Simulation summary

r²SCAN+rVV10 predicts that the reaction RuO4 → RuO4 (which only trades O with the surface, and is left with no bond to it) on α-cristobalite SiO2(101) surface with 4.9 Cl atoms per nm² (lateral cell area: 1.63 nm²) has a Bader charge of the reacting Si atom at the transition state of 3.33 e and a Bader charge of the reacting Ru atom at the transition state of 2.47 e.
RPBE//r²SCAN+rVV10 predicts that the reaction C4H3S* + H2O → thiophene + OH* at a full inhibitor layer of thiophene (bound by thiophene → C4H3S* + ½ H2; 4.7 per nm²) on clean copper (111) surface (lateral cell area: 1.48 nm²) (remark: r2SCAN+rVV10 missed its lab check on layers' densities and losses; a higher saddle may lie on the way; includes a rearrangement of the surface; other bonds change too; the reference surface relaxed to a lower form; the surface rearranged as it relaxed) has a ΔE‡ (from the adsorbed state) of 1.36 eV.